DFT results

Formula & Symmetry & Case & Theory & Result \\
\hline
Sr$_2$CaAl$_2$N$_4$ & C2/c, #15 & - & r²SCAN & energy of formation -1.24 eV per atom \\
ZrFe$_2$Si$_2$ & I4/mmm, #139 & - & r²SCAN & largest atomic moment 2.56 μB; magnetisation 0.00 T; size of the spin polarisation at Fermi level 0.00 %; lead of parallel spins over the best other order -13.9 meV per magnetic atom \\
Na$_2$Si$_6$O$_{13}$ & P2$_1$/c, #14 & - & r²SCAN & volume 14.2 Å³ per atom \\
CaNiO$_3$ & Pnma, #62 & - & r²SCAN+U & density 4.43 g/cm³; energy above competing phases 18 meV/atom \\
Zr$_2$Al$_4$C$_5$ & R$\bar{3}$m, #166 & neutral vacant Al site, Al-rich chemical potentials & r²SCAN & defect formation energy 3.20 eV \\
ScHf$_8$TiN$_{12}$ & P$\bar{1}$, #2 & - & r²SCAN & energy of formation -1.91 eV per atom \\
AuBSe$_2$ & I$\bar{4}$2d, #122 & - & HSE06+D3 & net moment 0.00 μB per atom \\
Ca11MgGa8Al3Si12AsN36 & P1 & - & HSE06 & calculated band gap with spin-orbit coupling 3.57 eV \\